Relaxed structures from a DFT study of Sc on Au's site at the 1/2⟨110⟩ edge dislocation in Au (Fm-3m)

They can include metastable forms and reference structures, such as a clean host or a free molecule. Learned potentials proposed many of the starting structures, and made any amorphous part.

The defect in the dipole's cell (Au743Sc), relaxed in PBEsol with the first 504 atoms held:
744
Lattice="45.2454 0 0 0.075 28.1256 2.5003 0 0 10.0012" pbc="T T T"
Au 8.725 1.284 0.74
Au 23.876 1.319 0.722
Au 11.742 1.388 0.701
Au 14.77 1.437 0.68
Au 17.816 1.442 0.676
Au 20.855 1.407 0.688
Au 36.059 7.801 0.727
Au 38.954 7.782 0.73
Au 41.85 7.791 0.73
Au 44.748 7.834 0.726
Au 2.397 7.917 0.72
Au 30.279 7.947 0.721
Au 33.164 7.853 0.723
Au 5.265 8.04 0.729
Au 27.429 8.082 0.746
Au 2.692 1.002 0.824
Au 5.706 1.143 0.784
Au 26.898 1.184 0.766
Au 8.085 8.195 0.786
Au 24.631 8.24 0.828
Au 10.857 8.327 0.906
Au 21.872 8.342 0.965
Au 19.122 8.338 1.106
Au 13.607 8.359 1.054
Au 16.362 8.323 1.15
Au 13.216 3.692 1.431
Au 16.287 3.703 1.404
Au 19.368 3.695 1.414
Au 7.133 3.493 1.539
Au 25.469 3.533 1.517
Au 10.166 3.622 1.484
Au 22.427 3.647 1.46
Au 1.121 3.234 1.616
Au 4.117 3.352 1.584
Au 28.494 3.389 1.567
Au 40.397 10.148 1.553
Au 0.866 10.234 1.57
Au 34.683 10.187 1.561
Au 37.539 10.153 1.553
Au 43.256 10.17 1.56
Au 3.706 10.35 1.588
Au 31.834 10.263 1.575
Au 29.002 10.393 1.602
Au 6.524 10.511 1.628
Au 26.188 10.561 1.65
Au 9.333 10.673 1.691
Au 23.378 10.706 1.72
Au 3.58 17.543 1.659
Au 6.395 17.71 1.705
Au 26.344 17.747 1.695
Au 9.23 17.838 1.727
Au 12.082 17.915 1.736
Au 14.941 17.947 1.742
Au 17.8 17.95 1.741
Au 20.657 17.926 1.733
Au 23.508 17.863 1.718
Au 12.148 10.764 1.77
Au 14.959 10.774 1.836
Au 17.758 10.766 1.849
Au 20.563 10.766 1.799
Au 14.734 5.961 2.128
Au 17.836 5.956 2.11
Au 11.62 5.932 2.216
Au 20.948 5.943 2.174
Au 27.104 5.74 2.337
Au 8.536 5.837 2.303
Au 24.056 5.868 2.272
Au 38.944 5.437 2.425
Au 33.065 5.519 2.405
Au 36.009 5.46 2.419
Au 41.877 5.451 2.424
Au 44.818 5.5 2.414
Au 2.53 5.586 2.391
Au 30.101 5.614 2.378
Au 5.511 5.705 2.356
Au 44.653 12.575 2.41
Au 2.242 12.672 2.435
Au 30.476 12.711 2.441
Au 22.379 27.209 2.439
Au 13.37 27.258 2.431
Au 16.373 27.289 2.425
Au 19.377 27.273 2.427
Au 5.064 12.825 2.466
Au 27.656 12.873 2.475
Au 7.881 12.995 2.504
Au 24.837 13.035 2.514
Au 10.707 13.117 2.546
Au 4.35 26.916 2.527
Au 7.366 27.061 2.485
Au 25.385 27.099 2.469
Au 10.372 27.181 2.451
Au 22.01 13.134 2.558
Au 13.537 13.169 2.586
Au 16.361 13.175 2.608
Au 19.182 13.169 2.596
Au 4.832 20.02 2.564
Au 7.691 20.152 2.58
Au 10.581 20.245 2.574
Au 25.055 20.183 2.568
Au 13.479 20.298 2.568
Au 16.376 20.317 2.565
Au 19.271 20.307 2.564
Au 22.166 20.265 2.566
Au 10.233 1.343 3.22
Au 25.387 1.255 3.243
Au 13.253 1.419 3.188
Au 16.292 1.444 3.176
Au 19.338 1.43 3.18
Au 22.366 1.37 3.203
Au 34.611 7.822 3.225
Au 37.507 7.788 3.229
Au 40.402 7.783 3.231
Au 43.299 7.808 3.229
Au 0.952 7.87 3.223
Au 31.719 7.895 3.221
Au 3.836 7.973 3.221
Au 28.848 8.009 3.228
Au 6.682 8.115 3.25
Au 4.198 1.07 3.305
Au 7.216 1.216 3.263
Au 26.023 8.162 3.279
Au 9.475 8.27 3.34
Au 3.63 15.142 3.306
Au 6.448 15.313 3.343
Au 26.282 15.355 3.34
Au 23.248 8.304 3.393
Au 9.273 15.454 3.371
Au 12.109 15.536 3.394
Au 20.619 15.545 3.396
Au 23.454 15.48 3.37
Au 14.947 15.566 3.411
Au 17.783 15.567 3.412
Au 6.047 22.423 3.434
Au 9.021 22.534 3.402
Au 11.973 22.612 3.381
Au 20.78 22.63 3.375
Au 23.728 22.563 3.391
Au 14.911 22.654 3.371
Au 17.844 22.66 3.369
Au 12.233 8.358 3.48
Au 20.498 8.352 3.541
Au 14.983 8.34 3.616
Au 17.743 8.322 3.647
Au 14.748 3.701 3.913
Au 17.829 3.701 3.905
Au 20.9 3.68 3.934
Au 26.984 3.461 4.044
Au 8.648 3.562 4.013
Au 23.95 3.597 3.988
Au 11.689 3.666 3.956
Au 44.876 3.189 4.128
Au 2.616 3.289 4.102
Au 29.999 3.321 4.088
Au 5.622 3.421 4.063
Au 38.968 10.148 4.053
Au 33.257 10.219 4.068
Au 36.11 10.166 4.057
Au 41.827 10.155 4.056
Au 44.685 10.196 4.064
Au 2.288 10.285 4.078
Au 30.415 10.321 4.086
Au 5.117 10.426 4.105
Au 27.593 10.475 4.123
Au 7.929 10.596 4.157
Au 24.784 10.642 4.183
Au 10.74 10.73 4.23
Au 4.986 17.629 4.186
Au 7.81 17.78 4.218
Au 24.928 17.812 4.209
Au 10.655 17.883 4.233
Au 13.511 17.936 4.24
Au 19.228 17.942 4.238
Au 22.084 17.901 4.227
Au 16.371 17.952 4.243
Au 4.433 24.638 4.248
Au 7.445 24.777 4.207
Au 25.305 24.813 4.193
Au 10.434 24.886 4.177
Au 22.317 24.912 4.167
Au 13.409 24.956 4.161
Au 16.376 24.985 4.156
Au 19.343 24.97 4.157
Au 21.971 10.748 4.261
Au 13.555 10.776 4.307
Au 19.159 10.769 4.331
Au 16.359 10.767 4.351
Au 16.286 5.958 4.608
Au 19.389 5.955 4.633
Au 22.508 5.913 4.725
Au 13.179 5.955 4.667
Au 7.017 5.772 4.833
Au 25.588 5.808 4.809
Au 10.07 5.893 4.764
Au 40.41 5.44 4.926
Au 1.049 5.539 4.904
Au 34.539 5.485 4.914
Au 43.346 5.471 4.921
Au 4.016 5.642 4.875
Au 31.586 5.562 4.893
Au 28.608 5.674 4.86
Au 0.826 12.616 4.923
Au 11.871 27.226 4.939
Au 20.878 27.247 4.931
Au 14.871 27.28 4.927
Au 17.875 27.287 4.926
Au 3.654 12.743 4.95
Au 29.065 12.788 4.957
Au 6.472 12.912 4.985
Au 26.247 12.959 4.994
Au 9.293 13.065 5.025
Au 23.424 13.094 5.036
Au 2.84 26.845 5.049
Au 5.859 26.99 5.006
Au 26.892 27.03 4.989
Au 8.871 27.126 4.967
Au 23.88 27.16 4.952
Au 12.122 13.151 5.067
Au 14.95 13.175 5.101
Au 17.771 13.173 5.106
Au 20.595 13.158 5.079
Au 6.256 20.09 5.077
Au 9.134 20.204 5.078
Au 23.612 20.23 5.068
Au 12.03 20.277 5.071
Au 14.928 20.312 5.066
Au 17.823 20.316 5.064
Au 20.719 20.291 5.065
Au 8.725 1.284 5.741
Au 23.876 1.319 5.722
Au 11.742 1.388 5.702
Au 14.77 1.437 5.68
Au 17.816 1.442 5.676
Au 20.855 1.407 5.689
Au 36.059 7.801 5.728
Au 38.954 7.782 5.73
Au 41.85 7.791 5.731
Au 44.748 7.834 5.727
Au 2.397 7.917 5.721
Au 30.279 7.947 5.722
Au 33.164 7.853 5.723
Au 5.265 8.04 5.729
Au 27.429 8.082 5.746
Au 2.692 1.002 5.825
Au 5.706 1.143 5.785
Au 26.898 1.184 5.767
Au 8.085 8.195 5.787
Au 24.631 8.24 5.829
Au 2.22 15.065 5.786
Au 5.039 15.228 5.826
Au 27.692 15.272 5.823
Au 10.857 8.327 5.907
Au 7.859 15.39 5.858
Au 24.869 15.425 5.856
Au 10.69 15.503 5.884
Au 22.037 15.52 5.884
Au 13.528 15.556 5.904
Au 16.365 15.569 5.914
Au 19.2 15.56 5.907
Au 7.538 22.482 5.917
Au 25.21 22.516 5.904
Au 10.499 22.578 5.89
Au 13.443 22.638 5.875
Au 19.311 22.649 5.871
Au 22.252 22.601 5.881
Au 16.378 22.661 5.87
Au 21.872 8.342 5.966
Au 4.548 22.358 5.955
Au 19.122 8.338 6.106
Au 13.607 8.359 6.054
Au 16.362 8.323 6.15
Au 13.216 3.692 6.431
Au 16.287 3.703 6.404
Au 19.368 3.695 6.415
Au 7.133 3.493 6.54
Au 25.469 3.533 6.517
Au 10.166 3.622 6.485
Au 22.427 3.648 6.46
Au 1.121 3.234 6.617
Au 4.117 3.352 6.585
Au 28.494 3.389 6.568
Au 40.397 10.148 6.554
Au 0.866 10.234 6.57
Au 34.683 10.187 6.562
Au 37.539 10.153 6.554
Au 43.256 10.17 6.56
Au 3.706 10.35 6.589
Au 31.834 10.263 6.576
Au 29.002 10.393 6.602
Au 6.524 10.511 6.628
Au 26.188 10.561 6.65
Au 9.333 10.673 6.692
Au 23.378 10.706 6.721
Au 3.58 17.543 6.66
Au 6.395 17.71 6.705
Au 26.344 17.747 6.696
Au 9.23 17.838 6.727
Au 12.082 17.915 6.737
Au 14.941 17.947 6.742
Au 17.8 17.95 6.742
Au 20.657 17.926 6.733
Au 23.508 17.863 6.719
Au 5.942 24.71 6.727
Au 8.942 24.836 6.69
Au 11.923 24.926 6.667
Au 20.829 24.947 6.661
Au 23.809 24.867 6.678
Au 14.893 24.976 6.658
Au 17.859 24.983 6.656
Au 12.148 10.764 6.77
Au 14.959 10.774 6.837
Au 17.758 10.766 6.85
Au 20.563 10.766 6.8
Au 14.734 5.961 7.129
Au 17.836 5.956 7.11
Au 11.62 5.933 7.217
Au 20.948 5.943 7.175
Au 27.104 5.74 7.338
Au 8.536 5.837 7.304
Au 24.056 5.868 7.272
Au 38.944 5.437 7.426
Au 33.065 5.519 7.405
Au 36.009 5.46 7.42
Au 41.877 5.451 7.425
Au 44.818 5.5 7.414
Au 2.53 5.586 7.392
Au 30.101 5.614 7.378
Au 5.511 5.705 7.356
Au 44.653 12.575 7.411
Au 2.242 12.672 7.436
Au 30.476 12.711 7.442
Au 22.379 27.209 7.44
Au 13.37 27.258 7.432
Au 16.373 27.289 7.426
Au 19.377 27.273 7.427
Au 5.064 12.825 7.467
Au 27.656 12.873 7.475
Au 7.881 12.995 7.505
Au 24.837 13.035 7.515
Au 10.707 13.117 7.547
Au 4.35 26.916 7.527
Au 7.366 27.061 7.486
Au 25.385 27.099 7.47
Au 10.372 27.181 7.452
Au 22.01 13.134 7.559
Au 13.537 13.169 7.587
Au 16.361 13.175 7.608
Au 19.182 13.169 7.597
Au 4.832 20.02 7.564
Au 7.691 20.152 7.581
Au 10.581 20.245 7.575
Au 25.055 20.183 7.569
Au 13.479 20.298 7.568
Au 16.376 20.317 7.565
Au 19.271 20.307 7.565
Au 22.166 20.265 7.567
Au 10.233 1.343 8.22
Au 25.387 1.255 8.244
Au 13.253 1.419 8.188
Au 16.292 1.444 8.177
Au 19.338 1.43 8.18
Au 22.366 1.37 8.203
Au 34.611 7.822 8.226
Au 37.507 7.788 8.23
Au 40.402 7.783 8.231
Au 43.299 7.808 8.229
Au 0.952 7.87 8.224
Au 31.719 7.895 8.221
Au 3.836 7.973 8.222
Au 28.848 8.009 8.229
Au 4.198 1.07 8.306
Au 7.216 1.216 8.263
Au 6.682 8.115 8.25
Au 26.023 8.162 8.279
Au 9.475 8.27 8.34
Au 3.63 15.142 8.307
Au 6.448 15.313 8.344
Au 26.282 15.355 8.34
Au 23.248 8.304 8.393
Au 9.273 15.454 8.372
Au 12.109 15.536 8.395
Au 20.619 15.545 8.397
Au 23.454 15.48 8.37
Au 14.947 15.566 8.411
Au 17.783 15.567 8.413
Au 6.047 22.423 8.435
Au 9.021 22.534 8.402
Au 11.973 22.612 8.381
Au 20.78 22.63 8.375
Au 23.728 22.563 8.391
Au 14.911 22.654 8.372
Au 17.844 22.66 8.37
Au 12.233 8.358 8.481
Au 20.498 8.352 8.541
Au 14.983 8.34 8.616
Au 17.743 8.322 8.647
Au 14.749 3.701 8.913
Au 17.829 3.701 8.905
Au 20.9 3.68 8.934
Au 26.984 3.461 9.044
Au 8.648 3.562 9.013
Au 23.95 3.597 8.989
Au 11.689 3.666 8.957
Au 44.876 3.189 9.128
Au 2.616 3.289 9.102
Au 29.999 3.321 9.088
Au 5.622 3.421 9.064
Au 38.968 10.148 9.053
Au 33.257 10.219 9.068
Au 36.11 10.166 9.057
Au 41.827 10.155 9.056
Au 44.685 10.196 9.065
Au 2.288 10.285 9.078
Au 30.415 10.321 9.087
Au 5.117 10.426 9.106
Au 27.593 10.475 9.123
Au 7.928 10.596 9.157
Au 24.784 10.642 9.183
Au 10.74 10.73 9.23
Au 4.986 17.629 9.186
Au 7.81 17.78 9.219
Au 24.928 17.812 9.209
Au 10.655 17.883 9.233
Au 13.511 17.936 9.24
Au 19.228 17.942 9.238
Au 22.084 17.901 9.227
Au 16.371 17.952 9.243
Au 4.433 24.638 9.249
Au 7.445 24.777 9.207
Au 25.305 24.813 9.193
Au 10.434 24.886 9.177
Au 22.317 24.912 9.168
Au 13.409 24.956 9.161
Au 16.376 24.985 9.156
Au 19.343 24.97 9.158
Au 21.971 10.748 9.261
Au 13.555 10.776 9.308
Au 19.159 10.769 9.332
Au 16.359 10.767 9.352
Au 16.286 5.958 9.609
Au 19.389 5.955 9.633
Au 22.508 5.913 9.726
Au 13.179 5.955 9.667
Au 7.017 5.772 9.833
Au 25.588 5.808 9.81
Au 10.07 5.893 9.765
Au 40.41 5.44 9.926
Au 1.049 5.539 9.905
Au 34.539 5.485 9.914
Au 43.346 5.471 9.921
Au 4.016 5.642 9.875
Au 31.586 5.562 9.893
Au 28.608 5.674 9.86
Au 0.826 12.616 9.923
Au 11.871 27.226 9.94
Au 20.878 27.247 9.932
Au 14.871 27.28 9.928
Au 17.875 27.287 9.926
Au 3.654 12.743 9.951
Au 29.065 12.788 9.958
Au 6.472 12.912 9.985
Au 26.247 12.959 9.995
Au 9.293 13.065 10.026
Au 23.424 13.094 10.037
Au 2.84 26.845 10.049
Au 5.859 26.99 10.006
Au 26.892 27.03 9.989
Au 8.871 27.126 9.967
Au 23.88 27.16 9.953
Au 12.122 13.151 10.068
Au 14.95 13.175 10.101
Au 17.771 13.173 10.107
Au 20.595 13.158 10.08
Au 6.256 20.09 10.078
Au 9.134 20.204 10.079
Au 23.612 20.23 10.069
Au 12.03 20.277 10.071
Au 14.928 20.312 10.066
Au 17.823 20.316 10.065
Au 20.719 20.291 10.066
Au 2.22 15.065 10.787
Au 5.039 15.228 10.826
Au 27.692 15.272 10.824
Au 7.859 15.39 10.859
Au 24.869 15.425 10.856
Au 10.69 15.503 10.884
Au 22.037 15.52 10.884
Au 13.528 15.556 10.905
Au 16.365 15.569 10.915
Au 19.2 15.56 10.907
Au 7.538 22.482 10.917
Au 25.21 22.516 10.904
Au 10.499 22.578 10.89
Au 13.443 22.638 10.875
Au 19.311 22.649 10.872
Au 22.252 22.601 10.882
Au 16.378 22.661 10.87
Au 4.548 22.358 10.956
Au 5.941 24.71 11.727
Au 8.942 24.836 11.691
Au 11.923 24.926 11.668
Au 20.829 24.947 11.661
Au 23.809 24.867 11.679
Au 14.893 24.976 11.658
Au 17.859 24.983 11.656
Au 29.918 1.036 0.81
Au 35.925 0.843 0.863
Au 38.937 0.814 0.868
Au 41.948 0.842 0.872
Au 32.914 0.929 0.85
Au 44.934 0.891 0.854
Au 37.454 3.128 1.632
Au 40.421 3.119 1.639
Au 34.482 3.172 1.627
Au 43.394 3.16 1.637
Au 31.494 3.267 1.607
Au 0.77 17.393 1.59
Au 31.971 17.424 1.588
Au 29.161 17.585 1.654
Au 38.982 19.784 2.128
Au 41.747 19.745 2.206
Au 36.238 19.754 2.216
Au 36.143 12.545 2.391
Au 38.979 12.528 2.381
Au 41.816 12.535 2.389
Au 33.306 12.599 2.413
Au 33.487 19.77 2.358
Au 44.5 19.751 2.357
Au 2.021 19.863 2.491
Au 30.725 19.901 2.486
Au 28.403 26.956 2.511
Au 27.915 20.058 2.555
Au 34.43 26.727 2.604
Au 37.481 26.677 2.617
Au 40.543 26.672 2.625
Au 43.557 26.692 2.6
Au 1.331 26.782 2.57
Au 31.425 26.814 2.556
Au 34.75 14.949 3.223
Au 37.576 14.924 3.193
Au 40.397 14.919 3.191
Au 43.222 14.936 3.22
Au 1.189 0.941 3.341
Au 31.423 0.972 3.334
Au 28.409 1.109 3.289
Au 0.808 15.003 3.265
Au 31.922 15.036 3.265
Au 29.101 15.186 3.305
Au 37.43 0.826 3.357
Au 40.436 0.814 3.369
Au 34.427 0.873 3.357
Au 43.437 0.855 3.366
Au 26.699 22.46 3.42
Au 32.759 22.207 3.524
Au 3.037 22.29 3.48
Au 29.702 22.328 3.47
Au 42.117 22.136 3.623
Au 35.895 22.152 3.639
Au 45.222 22.18 3.556
Au 38.992 22.145 3.685
Au 38.993 17.324 3.945
Au 36.189 17.318 3.984
Au 41.791 17.322 3.972
Au 44.607 17.347 4.047
Au 35.97 3.14 4.134
Au 38.937 3.114 4.139
Au 41.904 3.132 4.139
Au 32.993 3.212 4.119
Au 33.38 17.371 4.051
Au 2.176 17.46 4.127
Au 30.567 17.5 4.123
Au 27.755 17.669 4.178
Au 28.316 24.679 4.234
Au 34.384 24.435 4.343
Au 1.404 24.503 4.3
Au 31.345 24.537 4.288
Au 37.458 24.402 4.383
Au 40.551 24.396 4.384
Au 43.607 24.416 4.351
Au 37.616 19.765 4.654
Au 40.378 19.77 4.65
Au 43.129 19.736 4.78
Au 34.861 19.756 4.783
Au 37.478 5.446 4.922
Au 37.561 12.534 4.883
Au 40.397 12.529 4.883
Au 31.89 12.648 4.927
Au 34.724 12.566 4.901
Au 43.235 12.551 4.899
Au 0.637 19.793 4.931
Au 32.11 19.83 4.931
Au 3.421 19.941 5.036
Au 29.326 19.98 5.031
Au 29.915 26.883 5.036
Au 26.489 20.126 5.066
Au 35.958 26.681 5.105
Au 39.005 26.655 5.114
Au 42.05 26.671 5.116
Au 45.067 26.729 5.089
Au 32.932 26.757 5.083
Au 36.164 14.928 5.711
Au 38.986 14.918 5.691
Au 41.808 14.926 5.702
Au 33.336 14.985 5.744
Au 44.638 14.96 5.742
Au 32.93 0.914 5.846
Au 29.918 1.037 5.811
Au 30.51 15.104 5.786
Au 35.932 0.837 5.862
Au 38.93 0.807 5.867
Au 41.932 0.826 5.868
Au 44.934 0.891 5.855
Au 28.197 22.397 5.943
Au 1.512 22.229 6.014
Au 31.232 22.265 6.001
Au 34.295 22.172 6.096
Au 43.661 22.151 6.101
Au 37.444 22.14 6.166
Au 40.587 22.138 6.172
Au 34.785 17.341 6.513
Au 37.595 17.33 6.455
Au 40.393 17.327 6.45
Au 43.201 17.325 6.507
Au 37.454 3.124 6.636
Au 40.419 3.115 6.639
Au 34.484 3.169 6.627
Au 43.388 3.154 6.635
Au 31.5 3.26 6.606
Au 0.77 17.392 6.59
Au 31.971 17.427 6.588
Au 29.161 17.584 6.654
Au 26.808 24.749 6.712
Au 32.866 24.478 6.824
Au 45.129 24.451 6.828
Au 2.921 24.567 6.773
Au 29.831 24.606 6.762
Au 35.925 24.408 6.862
Au 38.999 24.392 6.881
Au 42.079 24.401 6.879
Au 39.002 19.778 7.123
Au 36.237 19.749 7.2
Au 41.759 19.746 7.209
Au 36.143 12.543 7.393
Au 38.979 12.527 7.382
Au 41.817 12.532 7.388
Au 33.306 12.598 7.413
Au 33.488 19.777 7.363
Au 44.506 19.751 7.36
Au 2.025 19.862 7.491
Au 30.724 19.9 7.489
Au 28.403 26.956 7.512
Au 27.915 20.057 7.555
Au 34.453 26.708 7.598
Au 37.48 26.667 7.602
Au 40.52 26.654 7.617
Au 43.557 26.692 7.607
Au 1.332 26.782 7.57
Au 31.427 26.813 7.563
Au 34.746 14.949 8.223
Au 37.576 14.924 8.194
Au 40.402 14.913 8.19
Au 43.225 14.936 8.22
Au 1.189 0.941 8.342
Au 31.425 0.969 8.328
Au 28.409 1.109 8.29
Au 0.808 15.003 8.265
Au 31.921 15.038 8.265
Au 29.1 15.185 8.305
Au 37.431 0.823 8.365
Au 40.435 0.813 8.371
Au 34.428 0.872 8.358
Au 43.434 0.852 8.361
Au 26.699 22.46 8.422
Au 3.038 22.29 8.481
Au 29.708 22.329 8.466
Au 35.921 22.149 8.638
Au 32.772 22.209 8.567
Au 45.217 22.182 8.552
Au 38.976 22.139 8.674
Au 42.108 22.134 8.665
Au 38.998 17.314 8.941
Au 36.191 17.321 8.977
Au 41.794 17.321 8.974
Au 44.609 17.346 9.05
Au 35.969 3.142 9.134
Au 38.938 3.115 9.139
Au 41.904 3.131 9.137
Au 32.993 3.211 9.117
Au 33.381 17.376 9.052
Au 2.176 17.461 9.128
Au 30.565 17.498 9.124
Au 27.755 17.67 9.179
Au 28.317 24.678 9.235
Au 34.399 24.428 9.344
Au 1.404 24.503 9.3
Au 31.35 24.536 9.294
Au 37.463 24.393 9.409
Au 40.535 24.389 9.381
Au 43.603 24.415 9.357
Au 37.619 19.771 9.639
Au 40.377 19.764 9.65
Au 43.13 19.732 9.784
Au 34.873 19.756 9.784
Au 37.478 5.448 9.922
Au 37.561 12.535 9.884
Au 40.397 12.528 9.884
Au 43.236 12.547 9.899
Au 31.889 12.645 9.927
Au 34.725 12.567 9.902
Au 0.64 19.795 9.93
Au 32.113 19.824 9.93
Au 3.422 19.941 10.038
Au 29.326 19.981 10.03
Au 29.914 26.882 10.034
Au 26.49 20.125 10.067
Au 35.962 26.681 10.111
Au 39.003 26.656 10.121
Au 42.038 26.664 10.113
Au 45.069 26.729 10.088
Au 32.943 26.751 10.081
Au 36.164 14.932 10.707
Au 38.987 14.92 10.689
Au 41.811 14.92 10.701
Au 33.333 14.981 10.742
Au 44.638 14.961 10.743
Au 30.51 15.104 10.787
Au 28.195 22.396 10.941
Au 1.514 22.229 11.011
Au 31.224 22.262 11.003
Au 34.392 22.175 11.109
Au 43.671 22.151 11.104
Sc 37.45 22.111 11.169
Au 40.494 22.137 11.173
Au 34.784 17.333 11.514
Au 37.593 17.327 11.453
Au 40.393 17.32 11.452
Au 43.199 17.324 11.508
Au 26.807 24.749 11.712
Au 32.874 24.475 11.819
Au 45.131 24.451 11.828
Au 2.921 24.568 11.774
Au 29.828 24.605 11.761
Au 35.946 24.412 11.874
Au 38.979 24.394 11.894
Au 42.067 24.396 11.872
